Computed values

Within harmonic free energies on optB88-vdW//rev-vdW-DF2, I adlayer on the Al-terminated Ni₂Al₃(10-11) surface (periodic surface cell of 1.21 square nanometres) (remark: not checked against measurements; rough, and ignores reactions; a lower bound, as no denser layer was counted) is found to have a thermodynamic equilibrium coverage (T = 200 °C, p = 10 Pa I2) of 7.4 per nm², a thermodynamic equilibrium coverage (T = 300 °C, p = 10 Pa I2) of 7.4 per nm² and a thermodynamic equilibrium coverage (T = 400 °C, p = 10 Pa I2) of 7.4 per nm².
L12 Zr₃Al (no grain boundaries, completely diffuse surface scattering, orientation average) was studied in r2SCAN with spin–orbit coupling + a Boltzmann size-effect model (remark: not checked against measurements; its bulk resistivity comes from a calculation that missed its lab check), where its 295 K resistivity of a square nanowire, 5 nm × 5 nm cross-section equals 63.9 uOhm cm, its 295 K resistivity of a square nanowire, 10 nm × 10 nm cross-section equals 49.3 uOhm cm, its 295 K resistivity of a square nanowire, 20 nm × 20 nm cross-section equals 42.3 uOhm cm and its 295 K resistivity of a square nanowire, 50 nm × 50 nm cross-section equals 38.5 uOhm cm.
Within r2SCAN-D4//ωB97X-D3(BJ), gaseous BMe3(PH3) (name: trimethyl(phosphine)boron) (remark: not checked against measurements) is found to have an ionisation energy (vertical) of 9.43 eV and an adiabatic ionisation potential (AIP) of 8.44 eV.
an unsupported w-ZnO(0001) film (P6_3mc, 7 cation layers) (nothing adsorbed on either face) was studied in LDA on r2SCAN+rVV10 geometries (remark: not checked against measurements; unsure, as the film's gap is nearly or fully closed in r2SCAN+rVV10; includes the effect of the field from its faces' net charge), where its surface excess energy per unit area relative to the parent crystal, averaged over both sides equals 1.781 J/m2 and its relative energy (bulk P63mc wurtzite taken as zero) equals 287.1 meV per cation.
ABC-type thermal ALD of Rh on Rh(111) (A = [RhCl(CO)₂]2, B = O₂, C = NH₃) (doses: 10 Pa for 2 s then 100 Pa for 10 s then 100 Pa for 10 s, with 5 s purges) was studied in a mean-field microkinetic model on RPBE//rev-vdW-DF2 (worse than guessing on published processes) (remark: this model missed its lab check; depends on steps whose barriers are unknown; the model has no sink for the precursor's carbon, so any that stays limits growth; no growth of Rh; that may be false, as this functional puts deposition too far uphill), where its net growth per cycle (GPC) of Rh at 100 °C equals 0.00 atoms/nm².
CO adsorbed on CO-covered Mo(110) (initial coverage 8.9 per nm²) (periodic surface cell of 1.12 square nanometres) was studied in rev-vdW-DF2 (remark: this method missed its lab check on clean surfaces), where its adsorption energy (negative values indicate binding) equals -1.72 eV and its E_ads − E_ads(clean surface), positive if weaker equals 0.26 eV.
the gas-phase ion-pair formation e⁻ + ZnEtI → ZnEt⁺ + I⁻ + e⁻ was studied in ωB97M-V//ωB97X-D3(BJ) (remark: not checked against measurements), where its thermodynamic threshold energy at 0 K equals 7.43 eV.
Within LDA on r2SCAN+rVV10 geometries, a free-standing Hf₀.₅Zr₀.₅O₂ slab (parent phase: polar orthorhombic Pca21, orientation: (101), cation layers: 12) (c-axis polarization, alternating hafnium and zirconium planes, uptake of 1 OH⁻ per 37 Å² on the positive face and as many H⁺ on the negative face) (remark: not checked against measurements) is found to have a γ_surf (mean of both faces, relative to the crystal and free H2O at 0 K) of 1.36 J/m2, an E − E_ref (ref.: bulk monoclinic P21/c with isolated H₂O at 0 K) of 303.4 meV per cation, a bulk energy difference ΔE, parent phase minus monoclinic (P21/c) phase of 43.3 meV per cation and an E(products) − E(reactants) per pair of charges put on the faces when the bare slab takes up H₂O of -3.769 eV.
Within r2SCAN with spin–orbit coupling, LiHg₃ in No. 194 (r²SCAN geometry) is found to have an a-axis ρ₀λ figure of merit in the constant-mean-free-path approximation of 15.4 ×10⁻¹⁶ Ω m², a ρλ along the c axis at constant λ of 11.0 ×10⁻¹⁶ Ω m² and a ρ×λ figure of merit (constant mean free path, from the isotropic average of the conductivity tensor) of 13.6 ×10⁻¹⁶ Ω m².
Within r2SCAN+rVV10 on rev-vdW-DF2 geometries, an ordered monolayer of the phosphonic acid C7H9O3P (R-PO(OH)2 → RPO3H* + H*, R = benzyl, H* on a surface anion) on uncoated Cu₂O(111) substrate (packing density 4.84 molecules/nm², 3 per supercell) (remark: this kind of calculation missed its lab check; such changes were mostly too negative; a non-stoichiometric surface may be more stable; not every molecule is bonded to the surface; protons moved, so the layer isn't quite the equation's product; includes a rearrangement of the surface) is found to have a coating-induced vacuum level shift without band bending of -0.94 eV.
A Cl atom (in Cl3Si; bonded to Si) of the adsorbed product of the step O-H* + SiCl4 → O-SiCl3* + HCl on hydroxyl-covered monoclinic HfO₂(-111) with OH densities of 2.3 nm⁻² (terminal) and 2.3 nm⁻² (bridging) (adsorbed at an areal density of 0.76/nm²) was studied in PBEsol ΔSCF on r2SCAN+rVV10 geometries (remark: its lab check passed, but had no case like this; the product may have lower forms), where its Cl 2p3/2 BE (vs. E_vac of the adsorbate-free surface, one-point calibration to experiment) equals 203.49 eV.
Within r2SCAN meta-GGA, a Ga atom (bonded to 4 O; 3.20 Å from the defect) at an O vacancy holding one H (charge +1; as H on metal; the missing O was bonded to 3 In; nearest metals In at 2.0 Å, In at 2.1 Å, In at 2.3 Å, Zn at 3.1 Å and In at 3.1 Å) in amorphous-phase InGaZnO₄ (remark: such values missed their lab check; a learned potential made the glass) is found to have a gallium-71 quadrupolar coupling C_Q of -16.0 MHz and an electric field gradient asymmetry parameter of 0.40.
The etch step *AuBr + *Br → AuBr2(g) (the Au is an adatom, and takes Br from the terrace) on Au(111) bearing 0.9 terrace Br per nm² (in-plane supercell area: 1.16 nm2) was studied in r2SCAN+rVV10 (remark: not checked against measurements; a higher saddle may lie on the way), where its activation energy equals 0.05 eV and its reverse barrier from the adsorbed products equals 0.32 eV.
Within optB88-vdW on rev-vdW-DF2 geometries, an ordered monolayer of the thiol C11H22S (R-SH → RS* + H*, R = undec-10-enyl, H* on a surface anion) on bare monoclinic WO₃(001) substrate (remark: not checked against measurements; a small difference, which magnifies errors; at one density or more, protons moved, so the layer isn't quite the equation's product) is found to have a differential reaction energy per molecule from 1.84 to 3.69 molecules/nm² (negative = favorable) of -2.2 eV.
the reaction HBr* → Br* + H* on Si-terminated C54-TiSi2(111) precovered with 8.8 Br per nm² (periodic surface cell of 1.36 square nanometres) was studied in harmonic transition-state theory on r2SCAN+rVV10//rev-vdW-DF2 (remark: the same calculation in rev-vdW-DF2 missed its lab check on clean surfaces' barriers; the layer has a lower arrangement that the search missed; the surface itself rearranges; the layer rearranges into a higher form than its reference, and a lower one may exist; the search may have missed a lower arrangement of the layer; may include a further rebuilding of the surface; the layer is metastable), where its log10 of the reactive sticking coefficient at 300 °C, neglecting site blocking by the layer equals -9.4.
gaseous Rh(OH) (name: hydroxorhodium) was studied in binary-encounter-Bethe (BEB) theory on Hartree-Fock orbitals with an ωB97M-V threshold (remark: not checked against measurements; Hartree-Fock's electronic state may differ from DFT's), where its Maxwellian EII rate coefficient at kT_e = 2 eV equals 3.5e-16 m³/s, its Maxwellian EII rate coefficient at kT_e = 3 eV equals 2.4e-15 m³/s, its Maxwellian EII rate coefficient at kT_e = 5 eV equals 1.3e-14 m³/s and its Maxwellian EII rate coefficient at kT_e = 10 eV equals 6.1e-14 m³/s.
the reaction TaBr5(g) + 3/2 Si3H8(g) → TaSi2(s) + 5/2 SiBr2(g) + 6 H2(g) was studied in r2SCAN+rVV10//rev-vdW-DF2 (remark: this method missed its lab check, putting depositions too far uphill), where its electronic energy of reaction equals 2.20 eV, its Gibbs free energy of reaction at 200 °C and 1 bar partial pressure of each gas equals -1.45 eV, its Gibbs free energy of reaction at 300 °C and 1 bar partial pressure of each gas equals -2.13 eV and its Gibbs free energy of reaction at 400 °C and 1 bar partial pressure of each gas equals -2.82 eV.
an isolated pair of neutral Mn and Y atoms (lowest electronic state found, head-on collision, by centre-of-mass energy) was studied in scalar-relativistic MP2 (remark: not checked against measurements), where its distance of closest approach r0 at E = 100 eV equals 0.999 Å, its distance of closest approach r0 at E = 1000 eV equals 0.582 Å and its distance of closest approach r0 at E = 3000 eV equals 0.4027 Å.
Within ωB97X-D3(BJ), gaseous AsMe2⁺ (singlet, cation of: dimethylarsenic) is found to have a Hirshfeld charge on As of 0.68 e and a q_Hirshfeld per Me ligand of 0.16 e.
A surface Si atom (bonded to 4 Ni and Si, and to F of the adsorbate; 0.1 Å above the adsorbate-free surface's top heavy atom; one of 3 alike) beside reacted SF6 (split into F3S (on Ni) and 3 × F (on Si)) on clean NiSi(010) surface (indexed in Pnma with b as the shortest axis) (adsorbed at an areal density of 0.89/nm²) was studied in r2SCAN ΔSCF on r2SCAN+rVV10 geometries (remark: its lab check passed, but had no case like this; the thin slab distorts; the surface is metastable, as it has a lower form; other products may be lower), where its binding energy of the Si 2p3/2 photoemission line (zero at the Fermi level, calibrated using one measured line) equals 100.06 eV, its EB(Si 2p3/2) − EB(substrate Si 2p3/2) equals 0.49 eV, its ΔBE_initial(Si 2p3/2) vs. substrate peak equals 0.21 eV and its core-hole screening contribution to the Si 2p3/2 BE shift relative to the substrate signal equals 0.28 eV.
CH₃C(a) → CH₃(a) + C(a), IrAl(110), Al/Ir termination was studied in harmonic transition-state theory on optB88-vdW//rev-vdW-DF2 (remark: the same calculation in rev-vdW-DF2 missed its lab check on barriers), where its log10 of the forward rate constant in s⁻¹ at 200 °C equals -7.6, its log10 of the forward rate constant in s⁻¹ at 300 °C equals -4.0, its log10 of the forward rate constant in s⁻¹ at 400 °C equals -1.5 and its log10(k_rev/s⁻¹) at 300 °C, per site at unit coverages equals 5.3.
Within r2SCAN+rVV10//rev-vdW-DF2, the CH₃C(CH₃)N* fragmentation step giving CH₃CN* + CH₃* on a TiN(100) slab with an N/Ti mixed termination (remark: not checked against measurements) is found to have a ΔEr (each adsorbed species calculated separately) of 0.77 eV.
An O atom (bonded to 2 Ga and 1 Zn; 3.54 Å from the defect) at interstitial H (charge +1; as a hydroxyl; nearest metals Ga at 2.4 Å, Zn at 2.4 Å, Zn at 2.4 Å, Zn at 2.7 Å and Zn at 2.9 Å) in a-GaZnO (Ga:Zn = 1:2) was studied in HSE06 on r2SCAN geometries (remark: such values missed their lab check; a learned potential made the glass; includes a lasting rearrangement of the glass), where its C_Q(¹⁷O) equals 4.78 MHz.
Ca-V codoped zincblende AlN with 4.17% and 2.08% of the cations replaced, respectively (zero pressure, one Al₄₅Ca₂VN₄₈ SQS) was studied in r2SCAN+rVV10, where its average QTAIM atomic charge of Al equals 2.49 e, its average QTAIM atomic charge of V equals 2.00 e, its average QTAIM atomic charge of Ca equals 1.40 e and its average QTAIM atomic charge of N equals -2.43 e.